Task: estimate the r2SCAN meta-GGA result for W4RhAl5 [P4/m, No. 83].
Answer: theoretical bandgap energy 0.00 eV

Q: What does HLE16 give for GaAl2PAs2 [P3m1, No. 156] ((0001) biaxial strain, ε = -1.2%)?
A: The theoretical bandgap energy is 1.89 eV.

Task: estimate the HSE06 hybrid DFT result for TiV4W [F-43m, No. 216] ((001) biaxial strain, ε = +2%).
Answer: theoretical bandgap energy 0.00 eV

Task: estimate the GGA-PBEsol result for Ca4BiTe2Br [I4/mmm, No. 139] (pressure: 1.5 GPa).
Answer: theoretical bandgap energy 0.81 eV

Task: estimate the BLYP result for ScRhNiCu [F-43m].
Answer: theoretical bandgap energy 0.00 eV

Q: What does GGA-PBEsol give for NaAg2InCl6 [R3, No. 146] ((0001) biaxial strain, ε = -3%)?
A: The theoretical bandgap energy is 1.52 eV.

Task: estimate the r²SCAN+D3(BJ) result for NbV3S10 [Pm, No. 6].
Answer: theoretical bandgap energy 0.22 eV

Task: estimate the HSE06 hybrid DFT result for TiGe3C4 [P3m1, No. 156] (in the unit cell of TiSi3C4).
Answer: theoretical bandgap energy 1.34 eV

Q: What does r²SCAN+rVV10 give for ZrRh2 [P63/mmc] (on the lattice of NbRh2)?
A: The theoretical bandgap energy is 0.00 eV.

Q: What does DFT-LDA give for W4C2SiGe [P-6m2, No. 187]?
A: The theoretical bandgap energy is 0.00 eV.

Task: estimate the rVV10 result for Hf2TiS2Se4 [P3m1, No. 156].
Answer: theoretical bandgap energy 0.00 eV

Task: estimate the HSE06 hybrid DFT result for Y2ZnGeN4 [I-4, No. 82] (in the unit cell of Sc2ZnGeN4).
Answer: theoretical bandgap energy 3.71 eV